Computed values

tungsten mononitride in P63mc was studied in PBE, where its density of states within about 0.2 eV of the Fermi energy equals 0.669 states/eV per atom and its average electron speed at the Fermi level equals 4.011 10⁵ m/s. Au2Bi2PNCl2 in R3m was studied in rVV10, where its average volume per atom equals 24.9 Å3/atom. ordered AlAs0.875Sb0.125 in Pm (uniaxial strain ε = +1.2% along [010]) was studied in TPSS, where its theoretical energy gap equals 1.39 eV. GeTiO3 in R-3 (-2% biaxial strain in the (0001) plane) was studied in vdW-DF2, where its hole effective mass (harmonic mean over directions) equals 0.762 m₀, its E(ε) − E(0) equals 7.283 meV per atom and its average of the two in-plane principal stresses (tension taken as positive) equals -4.218 GPa. ordered Na0.5Li0.5SbF6 in R-3m (biaxial ε∥ = +0.8%, (10-10) plane) was studied in PBE, where its E(ε) − E(0) equals -0.011 meV per atom and its average of the two in-plane principal stresses (tension taken as positive) equals 0.288 GPa. Within SevenNet-l3i5 (machine-learned potential), Zr6CAs5 in C2/m is found to have a lowest Γ-point phonon frequency excluding acoustic modes (imaginary reported as negative) of 57.53 cm⁻¹. Within PET-MAD-S 1.6 (machine-learned potential), ZrSi2N4 in Pm is found to have a ΔEf of -1.20 eV per atom. Ta2Nb2MoC5 in R-3m (+3% biaxial strain in the (0001) plane) was studied in r2SCAN, where its density of states within about 0.2 eV of the Fermi energy equals 0.432 states/eV per atom. A two-dimensional structure of SnSSe was studied in r²SCAN+rVV10, where its hole effective mass (harmonic mean over directions) equals 0.373 m₀. Within GFN1-xTB (tight binding), zinc-blende Si0.5Ge0.5 (uniaxial strain ε = -1% along [111]) is found to have a theoretical energy gap of 0.27 eV. Experimentally, Si0.5Ge0.5 (alloy, amorphous) has an optical gap of 1.45 eV (film, hydrogenated a-Si,Ge:H, about 50 at.% Ge, glow discharge, Tauc plot). Ag4In2SnSb in Pmm2 (at 1.5 gigapascals) was studied in PBE, where its a-axis length equals 4.523 Å, its cell length b equals 6.069 Å, its lattice parameter c equals 6.453 Å, its ρ equals 8.453 g/cm^3, its nearest-neighbor distance averaged over all atoms equals 2.913 Å and its shortest Sn nearest-neighbour distance equals 2.931 Å. Within PBE+D4, ordered Na0.5Li0.5C in Imm2 is found to have a hole effective mass (harmonic mean over directions) of 1.706 m₀.